Calculated properties

According to r2SCAN, the (100) surface of La5P4Sb (space group C2/m) (12.4 Å film) has a calculated energy band gap of 0.00 eV.
At the PBEsol+DMFT level, the (10-11) surface of Ti<sub>2</sub>Cr<sub>2</sub>C<sub>3</sub> (space group R-3m) (7.6 Å film) shows a calculated energy band gap of 0.00 eV.
At the HSE06 level, the (311) surface of Pd<sub>3</sub>Ag (space group Pm-3m) (10.6 Å film) shows a calculated energy band gap of 0.00 eV.
At the HSE06 level, an ultrathin sheet of Pb<sub>5</sub>S<sub>2</sub>I<sub>6</sub> (space group C2/m) (2 layers) shows a calculated energy band gap of 2.55 eV. Measurements on bulk Pb5S2I6 (C2/m) find an optical gap of 2.0 eV (approximate value, reflection spectra).
According to HSE06, Co<sub>2</sub>Rh<sub>4</sub>Ni<sub>5</sub> (space group P-1) has a calculated energy band gap of 0.00 eV.
At the HSE06 level, the (001) surface of Sr<sub>2</sub>ZnO<sub>3</sub> (space group C2/c) (5.9 Å film) shows a calculated energy band gap of 3.18 eV.
At the HSE06+D3(BJ) level, WSTe (space group Imm2) shows a calculated energy band gap of 1.18 eV.
According to r2SCAN+SOC, the (001) surface of ThCl4 (space group I41/a) (12.8 Å film) has a calculated energy band gap of 4.09 eV.
At the r2SCAN+D3(BJ) level, the (100) surface of In<sub>2</sub>AlAs<sub>3</sub> (space group C2) (12.6 Å film) shows a calculated energy band gap of 1.31 eV.
According to HSE06+D3, an ultrathin sheet of ordered HfS<sub>1.5</sub>Te<sub>0.5</sub> (space group C2/m) (3 layers) has a calculated energy band gap of 0.50 eV.
According to r2SCAN+SOC, the (100) surface of BaPdSi<sub>3</sub> (space group I4mm) (6.6 Å film) has a calculated energy band gap of 0.00 eV.
At the HSE06 level, CdIn<sub>4</sub>Sb<sub>4</sub>Se (space group Cm) shows a calculated energy band gap of 0.30 eV.